When tetragonal Sr₂LiRbCl₆ [P4/mmm, tetragonal] (under 3 GPa pressure) is calculated with DFT-PBE (remark: doubtful), the hole conductivity effective mass (directional harmonic mean) is 2.483 m_e. When Pb6Hg2S3Se5 [Pm] is calculated with DFT-PBEsol, the volume per atom is 27.0 Å³ per atom. We ran DFT-PBEsol on tetragonal In₂Sc₃N₅ [I4/mmm, tetragonal] (-3% equibiaxial strain in (001)) (remark: without LO-TO splitting) and found that its highest Γ-point phonon frequency is 587 cm-1. When a two-dimensional crystal of GeBiSbTe₄ (in-plane uniaxial ε = +1%, ⊥ shortest lattice translation) is calculated with DFT-PBE (remark: doubtful), the electron affinity is 4.94 eV. When hexagonal hafnium(III) nitride [P6₃/mmc, hexagonal] (under 10 GPa pressure) is calculated with DFT-PBE, the D(E) averaged from about 0.2 eV below to about 0.2 eV above EF is 0.245 states/eV per atom. We ran PET-OMat-S+D3(BJ) (machine-learned potential) on trigonal GeTi₃O₈ [P312, trigonal] (-1.5% [0001] uniaxial strain) (remark: without LO-TO splitting) and found that its highest Γ-point phonon frequency is 1021 cm-1. When PtNi3Al4 [P4/mmm] is calculated with DFT-PBE, the D(E) averaged from about 0.2 eV below to about 0.2 eV above EF is 0.415 states/eV per atom. When a two-dimensional crystal of boron nitride is calculated with HSE06@PBE, the valence band maximum below the vacuum level is 6.62 eV. When tetragonal WHfS₅ [I4mm, tetragonal] (under 2 GPa pressure) is calculated with PET-OMAD-S (machine-learned potential), the volume per atom is 32.3 Å³ per atom. We ran MACE-MPA-0 (machine-learned potential) on orthorhombic Cd₅ZnP₂BiAs [Amm2, orthorhombic] and found that its volume per atom is 27.2 Å³ per atom. When TaNbIr2 [P4/mmm] (-0.8% biaxial strain in the (001) plane) is calculated with MACE-MPA-0 (machine-learned potential), the lowest ω_opt(Γ) (< 0 if imaginary) is 77.33 cm-1. We ran DFT-PBE on orthorhombic TaCrO₂S₂ [Cmmm, orthorhombic] and found that its D(E) averaged from about 0.2 eV below to about 0.2 eV above EF is 0.372 states/eV per atom, its spin polarisation in the vicinity of the Fermi level is 54.91 % and its maximum site-projected spin moment is 2.694 μ_B. When rhombohedral AlIn₄P₅ [R3m, rhombohedral] (-2% equibiaxial strain in (0001)) is calculated with DFT-PBE, the strain perpendicular to the (0001) plane is 1.129 %. When HfZr3O8 [P-42m] is calculated with TASK (remark: doubtful), the hole conductivity effective mass (directional harmonic mean) is 1.846 m_e. We ran r2SCAN+rVV10 on trigonal In₂As₄N₃Sb₃ [P3m1, trigonal] and found that its D(E) averaged from about 0.4 eV below to about 0.4 eV above EF is 0.401 states/eV per atom. When MoReSe3Te [P3m1] is calculated with DFT-r2SCAN (remark: doubtful: it includes the strain energy of another functional's geometry), the ΔHf is -0.32 eV atom⁻¹. When monoclinic Al₃Sc₅N₈ [Pm, monoclinic] (Pm site ordering, fraction of unlike pairs = 33%) is calculated with DFT-PBE, the computed smallest valence-to-conduction band gap at the same k-point is 0.456 eV. When hexagonal Sn₅Ba [P6/mmm, hexagonal] is calculated with DFT-r2SCAN (remark: without LO-TO splitting), the highest Γ-point phonon frequency is 127 cm-1. When orthorhombic VTiO₄ [Cmmm, orthorhombic] is calculated with DFT-PBEsol, the volume per atom is 10.0 Å³ per atom. We ran RPBE on zinc-blende TiC [F-43m] and found that its Hill-averaged Poisson ratio is 0.383, its isotropic aggregate VP is 7.655 km/s, its vt (polycrystal) is 3.329 km/s and its Debye temperature from elastic constants is 470.4 K. When TiC (Fm-3m) is measured, the Poisson's ratio is 0.19 (ceramic, 298 K, hot-pressed, pulse echo overlap), the longitudinal speed of sound is 10.12 km/s (ceramic, ultrasonic pulse-echo), the transverse speed of sound is 6.1 km/s (ceramic, 96% dense, pulse-echo ultrasonic) and the Debye temperature is 923 K. We ran PET-OMat-S (machine-learned potential) on B4Ge [R-3m] and found that its lowest ω_opt(Γ) (< 0 if imaginary) is -179.9 cm-1. When trigonal CdPbSeTe [P3m1, trigonal] is calculated with GLLB-SC, the hole conductivity effective mass (directional harmonic mean) is 0.407 m_e. We ran GFN1-xTB (tight binding) on trigonal TaSi₅C₆ [P3m1, trigonal] (+1% equibiaxial strain in (0001)) and found that its volume per atom is 11.9 Å³ per atom. We ran RPBE on tetragonal NbBiSr₂O₆ [P4/mmm, tetragonal] and found that its computed Eg is 0.00 eV.